crystal  case  functional  remark  result
dangling bond on a Ga atom bonded to three N, with H added, near the interface of Si3N4 on the polar orientations of Al0.25Ga0.75N  cation-polar (0001) Al0.25Ga0.75N/Si3N4 interface #1, site 0.6 Å into Al0.25Ga0.75N  r²SCAN  one site in one model; a lower structure may be missing; not checked against measurements  energy gained by moving H from an interstitial site 5.8 Å into Al0.25Ga0.75N to the bound site, EF at the gap centre of Al0.25Ga0.75N 0.81 eV
Si on C's site near the interface of nitrided SiO2 on the polar faces of 4H-SiC  3.8 Å into the 4H-SiC from interface 1, the Si face, (0001), of 4H-SiC against nitrided SiO2, at a site bonded to 4 Si, Fermi level at the VBM of 4H-SiC, against Si and graphite  HSE  one site in one model; not checked against measurements  formation energy, charge state +2 3.82 eV; formation energy, charge state +1 3.54 eV; formation energy, charge state 0 3.83 eV
bulk rock salt (Fm-3m) ZnO  -  LDA on r2SCAN+rVV10 geometries  not checked against measurements  total energy with respect to the bulk wurtzite structure (space group P63mc) 216.6 meV per cation
the reaction Ti(CH3)2Cp2* → Ti(CH3)Cp2* + CH3* on Si-terminated C54-TiSi2(111) precovered with 17.6 Ti per nm²  1.82 nm² cell  optB88-vdW//rev-vdW-DF2  the same calculation in rev-vdW-DF2 missed its lab check on clean surfaces' barriers; the program warned about an electronic state; a lower path, on which other bonds change too, may exist; only an estimate, as no saddle converged  TS energy vs. gas-phase reactant -2.36 eV